Calculated properties

With LAK on r²SCAN geometries, we obtain for an O atom (bonded to 2 In and 1 Ga; 2.79 Å from the defect) at an O vacancy (charge 0; the missing O was bonded to 1 In and 2 Ga; nearest metals Ga at 1.4 Å, Ga at 1.5 Å, In at 2.3 Å, In at 3.3 Å and In at 3.7 Å) in melt-quenched amorphous InGaZnO$_{4}$ (quench rate 270 K/ps) (remark: such values missed their lab check; a learned potential made the glass; includes a lasting rearrangement of the glass) a ¹⁷O quadrupole coupling C_Q (eQV_zz/h) of 3.16 MHz.